Computed values

With HSE06, we obtain for L12 PdCu3 [#221] (remark: doubtful) a ⟨vF⟩ of 8.622 10⁵ m/s.
Calculations on SnAs [#194] with LDA (remark: doubtful) yield a ⟨vF⟩ of 9.659 10⁵ m/s.
Calculations on LaBr2 [#160] ((0001) plane strained biaxially by +2.4%, remaining dimensions unchanged) with rVV10 yield a ⟨vF⟩ of 0.950 10⁵ m/s, an E(ε) − E(0) of 7.693 meV atom⁻¹ and a mean in-plane stress (negative in compression) of 1.370 GPa.
With LAK, we obtain for B11 AgTi [P4/nmm] (remark: doubtful) a ⟨vF⟩ of 3.000 10⁵ m/s.
With PBEsol, we obtain for B2 MnPd (ε_biax = +1% in the (110) plane) (remark: not the ground state; doubtful) a ⟨vF⟩ of 4.933 10⁵ m/s.
With HSE06, we obtain for ZrAuCuAl [#216] (in the unit cell of ZrNiCuAl) (remark: doubtful) a ⟨vF⟩ of 7.646 10⁵ m/s.
With PBEsol+D3(BJ)+SOC, we obtain for K2SrIn [#123] (remark: doubtful) a ⟨vF⟩ of 2.629 10⁵ m/s.
With rMS-RPBEl, we obtain for InZn2 [#12] (remark: doubtful) a ⟨vF⟩ of 15.04 10⁵ m/s.
Calculations on Nb2TiNi [#99] with HSEsol (remark: doubtful) yield a ⟨vF⟩ of 2.757 10⁵ m/s.
With AM05, we obtain for Cu2IrAg [#123] (remark: doubtful) a ⟨vF⟩ of 4.567 10⁵ m/s.
Calculations on Ba3La [#25] with LDA (remark: doubtful) yield a ⟨vF⟩ of 2.085 10⁵ m/s.
Calculations on RhPtZnCd [Pmmm] (on the lattice of RhPtZnIn) with r2SCAN (remark: doubtful) yield a ⟨vF⟩ of 5.825 10⁵ m/s.
Calculations on L1₂-ordered Pt3Ag with optB86b-vdW (remark: doubtful) yield a ⟨vF⟩ of 3.905 10⁵ m/s.
Calculations on Ca2IrB [R3m] with PBEsol (remark: doubtful) yield a ⟨vF⟩ of 3.569 10⁵ m/s.
Calculations on ZrInAl2 [P4/mmm] with PBEsol (remark: doubtful) yield a ⟨vF⟩ of 6.155 10⁵ m/s.
Calculations on AuLi3 [#221] with LDA (remark: doubtful) yield a ⟨vF⟩ of 6.963 10⁵ m/s.
Calculations on TiAl3 [#47] with r2SCAN (remark: doubtful) yield a ⟨vF⟩ of 4.178 10⁵ m/s.
Calculations on HfGe [Cmcm] with WC (remark: doubtful) yield a ⟨vF⟩ of 4.500 10⁵ m/s.
With HISS, we obtain for alpha-Ta2C [P-3m1] (+3.6% shear strain between [11-20] and [1-100]) (remark: doubtful) a ⟨vF⟩ of 5.324 10⁵ m/s.
Calculations on RuRhGa2 [#225] with TM (remark: doubtful) yield a ⟨vF⟩ of 8.044 10⁵ m/s.
With HSE06, we obtain for hcp Al [P63/mmc] (-0.8% uniaxial strain along [0001]) a ⟨vF⟩ of 16.58 10⁵ m/s, an E(ε) − E(0) of 0.466 meV atom⁻¹ and a σ (uniaxial, tension positive) of -0.937 GPa.
Calculations on CaPtLi2 [#123] with rev-vdW-DF2 (remark: doubtful) yield a ⟨vF⟩ of 4.981 10⁵ m/s.
Calculations on AsCu3 [#221] (under an applied pressure of 3 GPa) with HSE06 (remark: doubtful) yield a ⟨vF⟩ of 11.10 10⁵ m/s.
With HSEsol+SOC, we obtain for TiZn3 [#123] (remark: doubtful) a ⟨vF⟩ of 7.193 10⁵ m/s.